zircon-type ZrSiO4, F_{O}–H_{i} center, charge 0, atom: O with 1 Si at 1.65 Å and 2 Zr at 2.11 to 2.17 Å, 2.2 Å from the defect by DFT (r2SCAN) -> Bader charge of O (ground state) -1.45 e, change in the Bader charge of O (from the perfect crystal) 0.03 e
Ir(111), with a quarter layer of O in fcc hollows (2×2), surface O atom (bonded to 2 Ir, and to C of the adsorbate; 0.4 Å above the adsorbate-free surface's top heavy atom) beside intact adsorbed CpH, coverage 0.98 per nm² by r2SCAN on r2SCAN+rVV10 geometries (remark: a bond of the surface opens) -> Bader charge of O (ground state) -0.99 e, Bader charge of O (with the core hole, counting its charge) -0.69 e
hydroxylated β-Ga2O3(010) at a terminal OH coverage of 5.8 nm⁻² and a bridging OH coverage of 5.8 nm⁻², surface O atom (bonded to 2 Ga, and to Sn of the adsorbate; 1.7 Å below the adsorbate-free surface's top heavy atom; one of 2 alike) beside the adsorbed product of the step O-H* + O-Sn(NMe2)3* → (O)2Sn(NMe2)2* + HNMe2 (earlier: Sn(NMe2)4 binds at O-H and loses NMe2 as HNMe2), areal coverage of 0.73 per square nanometer by r2SCAN on r2SCAN+rVV10 geometries (remark: the product may have lower forms) -> Bader charge of O (ground state) -1.28 e, Bader charge of O (with the core hole, counting its charge) -0.79 e
hydroxylated w-ZnO(0001) with a bridging OH coverage of 5.6 nm⁻², surface O atom (bonded to H and 2 Zn; donating an H bond to O; 0.2 Å above the adsorbate-free surface's top heavy atom; one of 2 alike) beside intact adsorbed N2H4, areal coverage of 0.92 per square nanometer by r2SCAN on r2SCAN+rVV10 geometries (remark: the slab has an unscreened polarization field; a bond of the surface opens) -> Bader charge of O (ground state) -1.30 e, Bader charge of O (with the core hole, counting its charge) -0.81 e, range of the initial-state O 1s shifts over the like atoms (highest less lowest) 0.31 eV
baddeleyite (ZrO2), Al_{Zr}–C_{O} center, charge state +3, at the O site coordinated by 3 Zr at 2.05–2.16 Å by DFT (r2SCAN) -> Bader charge of O (mean over 2 atoms 1.9 Å from the defect's centre) -1.29 e, Bader charge of O (mean over 2 atoms 2.4 Å from the defect's centre) -1.44 e, Bader charge of O (mean over 2 atoms 2.7 Å from the defect's centre) -1.44 e, Bader charge of Zr (one atom 3.1 Å from the defect's centre) 2.63 e, Bader charge of O (mean over 2 atoms 3.2 Å from the defect's centre) -1.31 e, Bader charge of O (one atom 3.6 Å from the defect's centre, the lower in value of 2 sorts there) -1.37 e
La2O3(0001) (hexagonal phase, clean surface), O atom (bonded to H and C, and to La of the surface; donating an H bond to O) of intact adsorbed hexafluoroacetylacetone (enol), areal coverage of 0.83 per square nanometer by r2SCAN on r2SCAN+rVV10 geometries -> Bader charge of O (ground state) -1.24 e
(101)-oriented α-cristobalite SiO2 with a single-silanol surface concentration of 4.9 × 10¹⁴ cm⁻², O atom (in ClCrO2; bonded to Cr; accepting an H bond from O; one of 2 alike) of the adsorbed product of the step O-H* + CrO2Cl2 → O-CrO2Cl* + HCl, areal coverage of 0.61 per square nanometer by r2SCAN on r2SCAN+rVV10 geometries (remark: the product may have lower forms) -> Bader charge of O (ground state) -0.69 e, range of the initial-state O 1s shifts over the like atoms (highest less lowest) 0.20 eV
0.5 ML O(3-fold hollow)/Mo(110)-(2×1), O atom (in C4H10O3P; bonded to H and P; donating an H bond to O) of reacted BuPO3H2 (split into C4H10O3P (on Mo) and H (on O)), areal coverage of 0.55 per square nanometer by r2SCAN on r2SCAN+rVV10 geometries (remark: other products may be lower) -> Bader charge of O (ground state) -1.46 e, Bader charge of O (with the core hole, counting its charge) -0.87 e, adsorbate's gain of Bader electrons with the core hole (which overstates the charge transfer) 0.33
fluorinated (-111) surface of monoclinic HfO2 with 18.3 F atoms per nm², O atom (bonded to C; one of 5 alike) of intact adsorbed W(CO)6, areal coverage of 0.76 per square nanometer by r2SCAN on r2SCAN+rVV10 geometries (remark: the surface is metastable, as it has a lower form; a bond of the surface opens) -> Bader charge of O (ground state) -1.13 e, Bader charge of O (with the core hole, counting its charge) -0.67 e, adsorbate's gain of Bader electrons with the core hole (which overstates the charge transfer) 0.05, range of the initial-state O 1s shifts over the like atoms (highest less lowest) 0.42 eV
pristine Co(0001), O atom (in Cl3OW; bonded to W, and to Co of the surface) of reacted WOCl4 (split into Cl3OW (on Co) and Cl (on Co)), areal coverage of 1.19 per square nanometer by r2SCAN on r2SCAN+rVV10 geometries (remark: other products may be lower) -> Bader charge of O (ground state) -0.91 e, Bader charge of O (with the core hole, counting its charge) -0.65 e, adsorbate's gain of Bader electrons with the core hole (which overstates the charge transfer) 0.89
Ta5N6 (P63/mcm), O migration by the interstitial mechanism, at the highest saddle for diffusion along [001], O next to 1 N and 2 Ta by DFT (r2SCAN) (remark: the real crystal is probably full of vacancies, unlike this ideal one) -> Bader charge of O -0.96 e, Bader volume of O 9.3 Å³
sapphire (Al2O3), Ga_{Al}–V_{O} center, charge -2, atom: O with 3 Al at 1.82 to 1.90 Å and 1 Ga at 2.15 Å, 1.9 Å from the defect by DFT (r2SCAN) -> Bader charge of O (ground state) -1.61 e, change in the Bader charge of O (from the perfect crystal) 0.07 e
silicon (100) surface (2×1) whose dimers each carry one hydrogen atom and one OH group, with all the groups on the same side of the row, surface O atom (bonded to H and Si, and to Si of the adsorbate; donating an H bond to O; level with the adsorbate-free surface's top heavy atom) beside intact adsorbed SiCl2, areal coverage of 0.85 per square nanometer by r2SCAN on r2SCAN+rVV10 geometries (remark: the surface is metastable, as it has a lower form; at best metastable, as a reacted form is lower) -> Bader charge of O (ground state) -1.58 e, Bader charge of O (with the core hole, counting its charge) -0.99 e
clean C54-TiSi2(001), O atom (bonded to Si and Ti of the surface) of reacted SO2 (split into 2 × O (on Si and Ti) and S (on Si and Ti)), areal coverage of 0.64 per square nanometer by r2SCAN on r2SCAN+rVV10 geometries (remark: the thin slab distorts; the surface is metastable, as it has a lower form; other products may be lower) -> Bader charge of O (ground state) -1.39 e, Bader charge of O (with the core hole, counting its charge) -0.89 e, adsorbate's gain of Bader electrons with the core hole (which overstates the charge transfer) 0.54
ordered Hf0.5Zr0.5O2 (Pc), N_{O}–Si_{Hf} center, polar orthorhombic phase, Hf and Zr in alternate (001) planes, charge +3, on the O site with 2 Hf at 2.04 to 2.13 Å and 1 Zr at 2.17 Å, atom: O with 1 N at 1.47 Å, 1 Hf at 2.12 Å and 1 Zr at 2.35 Å, 1.5 Å from the defect by DFT (r2SCAN) -> Bader charge of O (ground state) -0.90 e, change in the Bader charge of O (from the perfect crystal) 0.42 e
pristine MgO (100) facet, O atom (in C5HF6O2; bonded to C, and to Mg of the surface; accepting an H bond from O; one of 2 alike) of reacted hexafluoroacetylacetone (enol) (split into C5HF6O2 (on Mg) and H (on O)), areal coverage of 0.71 per square nanometer by r2SCAN on r2SCAN+rVV10 geometries (remark: other products may be lower; less sure, as electrons probably drifted into a level that the hole pulls down) -> Bader charge of O (with the core hole, counting its charge) -0.74 e, adsorbate's gain of Bader electrons with the core hole (which overstates the charge transfer) 0.24
rhombohedral LaAlO3 (R-3c), Hf on Al's site next to Si on Al's site, charge +2 by DFT (r2SCAN) -> Bader charge of O (one atom 3.9 Å from the defect's centre) -1.45 e, Bader charge of La (one atom 4.6 Å from the defect's centre) 2.16 e, Bader charge of La (mean over 2 atoms 4.7 Å from the defect's centre) 2.16 e
(2×2)-O/Ru(0001) (0.25 ML, hcp hollow), O atom (bonded to P, and to Ru of the surface) of intact adsorbed BuPO3H2, areal coverage of 0.57 per square nanometer by r2SCAN on r2SCAN+rVV10 geometries -> Bader charge of O (ground state) -1.44 e, Bader charge of O (with the core hole, counting its charge) -0.85 e, adsorbate's gain of Bader electrons with the core hole (which overstates the charge transfer) 0.30
amorphous InGaZnO4 with 6.9 OH groups/nm², surface O atom (bonded to Ga and In, and to Sn of the adsorbate; 0.3 Å below the adsorbate-free surface's top heavy atom) beside the adsorbed product of the step O-Sn(NMe2)3* + H2O → O-Sn(NMe2)2(OH)* + HNMe2 (earlier: Sn(NMe2)4 binds at O-H and loses NMe2 as HNMe2), areal coverage of 0.86 per square nanometer by r2SCAN on r2SCAN+rVV10 geometries (remark: one small patch, and a learned potential made the glass; the surface is metastable, as it has a lower form; the product may have lower forms) -> Bader charge of O (ground state) -1.26 e, Bader charge of O (with the core hole, counting its charge) -0.78 e
GaAs (F-43m), O replacing As at the coherent twin interface with (111) twin plane, twinned by rotation, not reflection, net charge +1 by r2SCAN (VASP) -> Bader charge of O (on the site nearest the fault plane) -1.2 e, shortest O-Ga distance (on the site nearest the fault plane) 2.016 Å, displacement of O off its site (on the site nearest the fault plane) 0.53 Å, Bader charge of O (far from the fault) -1.2 e, shortest O-Ga distance (far from the fault) 2.021 Å, displacement of O off its site (far from the fault) 0.49 Å
cubic Sc2O3, Zr_{Sc}–V_{Sc} center, charge -2, on the Sc site with 6 O at 2.12 Å and the Sc site with 6 O at 2.08 to 2.16 Å, atom: O with 3 Sc at 1.97 to 2.08 Å, 2.4 Å from the defect by DFT (r2SCAN) -> Bader charge of O (ground state) -1.31 e, change in the Bader charge of O (from the perfect crystal) 0.07 e
4H-SiC (P63mc), Ti_{Si}–O_{i} center, 4H polytype, charge 0, on the C site with 4 Si at 1.88 to 1.90 Å and the Si site with 4 C at 1.88 to 1.89 Å, atom: O with 1 C at 1.41 Å, 1 Si at 1.62 Å and 1 Ti at 1.91 Å, part of the defect by DFT (r2SCAN) -> Bader charge of O (ground state) -1.40 e
alpha-SnO, Y_{Sn}–Y_{Sn} center, in the q = 0 charge state by DFT (r2SCAN) -> Bader charge of O (one atom 0.9 Å from the defect's centre) -1.42 e, Bader charge of Sn (one atom 1.8 Å from the defect's centre) 1.24 e, Bader charge of O (one atom 2.1 Å from the defect's centre) -1.34 e, Bader charge of O (one atom 3.1 Å from the defect's centre) -1.34 e, Bader charge of O (one atom 3.3 Å from the defect's centre) -1.34 e, Bader charge of O (one atom 3.4 Å from the defect's centre) -1.36 e
clean (10-10) surface of β-Si3N4, O atom (bonded to 2 H, and to Si of the surface) of intact adsorbed H2O, areal coverage of 0.76 per square nanometer by r2SCAN on r2SCAN+rVV10 geometries (remark: less sure, as electrons probably drifted into a level that the hole pulls down) -> Bader charge of O (with the core hole, counting its charge) -1.03 e, adsorbate's gain of Bader electrons with the core hole (which overstates the charge transfer) 0.19